According to LAK, YNbNi2Sn2 in R3m has a hole effective mass (harmonic mean over directions) of 0.792 m_0. At the TPSS level, tetragonal perovskite KNbO$_3$ (+1.8% shear deformation between [110] and [001]) (remark: doubtful) shows a hole effective mass (harmonic mean over directions) of 1.501 m_0.